Simulation summary

1. rhombohedral Mg$_3$V$_2$O$_8$ [R$\bar{3}$m]: HSE calculated band gap 4.98 eV [experiment: Mg3V2O8 (Cmce): optical gap = 3.85 eV (fundamental absorption boundary, optical absorption)]
2. Si8H3Br3 [P63]: r²SCAN shear modulus 22 GPa, Young's modulus E 51 GPa
3. trigonal La$_4$Ta$_4$W$_5$O$_{27}$ [P$\bar{3}$c1]: r²SCAN shear modulus 95 GPa, Young's modulus E 244 GPa
4. 2H-CuCrO$_2$, temperature: 300: Boltzmann equation in r2SCAN+U mean relative phonon linewidth at 300 K (BTE, r2SCAN+U) 0.80 %, proportion of κ$_{lat}$ due to intermode phonon tunnelling at 300 K (Boltzmann transport, r²SCAN+U) 0.33 %
5. GaAlO3 [Pnma]: DD-RSH-CAM with spin-orbit coupling calculated minimum direct energy gap less the fundamental gap with the dielectric-dependent range-separated hybrid DD-RSH-CAM 0.00 eV
6. trigonal Na$_2$CaTi$_3$W$_3$FeCo$_5$As$_9$ [P31m]: r²SCAN bulk modulus B$_0$ 102 GPa
7. triclinic Ga$_9$As$_8$N [P1]: r2SCAN+rVV10 calculated band gap 0.36 eV
8. La3AgIn2Te8 [I-42d]: r²SCAN calculated density 6.07 g cm⁻³, E$_{hull}$ (compound itself excluded from the hull) 65 meV per atom, E$_{coh}$ per atom 3.82 eV atom⁻¹
9. (11$\bar{2}$6) rhombohedral Nb$_3$Mo$_2$B$_{12}$ surface [R$\bar{3}$m]: r²SCAN surface energy σ 2.31 J m⁻²
10. hexagonal InGaTe$_2$ [P6$_3$mc]: r²SCAN magnetic moment per atom 0.00 Bohr magnetons per atom
11. orthorhombic NaB$_3$C [Pnma], carriers: electrons: PBEsol, with HSE06's band energies n-type weighted mobility μ$_n$(m$_d$*/m$_0$)^(3/2) 290 cm²/(V s), electron momentum scattering time 27 fs, abs(S) at n$_e$ = 10¹⁸ cm⁻³ (same model) 550 μV/K, DOS effective mass m*$_d$ of electrons with HSE06 band energies 2.40 m₀
12. orthorhombic KGaSb$_3$As [Pnma]: r2SCAN+rVV10 calculated direct band gap 0.78 eV